| Formula | Symmetry | Case | Method | Superconducting temperature by anisotropic Eliashberg theory in r2SCAN, with any correction for spin-orbit coupling [K] |
|---|---|---|---|---|
| ErMgAg | P-62m | - | anisotropic Eliashberg theory in r2SCAN | 0.3 |
| Y2MgNi2 | P4/mbm | spin-orbit: if heavy | anisotropic Eliashberg theory in r2SCAN | 0.4 |
| La2InGa2 | Cmmm | - | anisotropic Eliashberg theory in r2SCAN | 1.2 |
| Ti3C2As | P63/mmc | - | anisotropic Eliashberg theory in r2SCAN | 14.5 |